{"formula": "RbCrI3", "sg": "P-1", "xc": "ωB97X", "remark": "doubtful", "theoretical electronic gap between occupied and empty levels [eV]": 6.195}
{"formula": "strontium palladium bismuth antimonide Sr3Pd4Bi2Sb2", "sg": "P-3m1, No. 164", "case": "tin atom occupying an antimony lattice site, 25% Sn doping", "xc": "r²SCAN", "DOS within ~0.4 eV of E_F [states/eV per atom]": 0.408}
{"formula": "La-Sc-Al compound LaScAl4", "sg": "C2/m, No. 12", "xc": "HSE03+SOC", "DOS within ~0.4 eV of E_F [states/eV per atom]": 0.487}
{"formula": "thallium copper hafnium selenide TlCuHfSe3", "sg": "Cmcm, No. 63", "case": "neutral thallium-site vacancy, 36-atom supercell, referenced to the pure elements", "xc": "optB88-vdW", "remark": "doubtful: it includes the strain energy of another functional's geometry", "E_form [eV]": 1.21}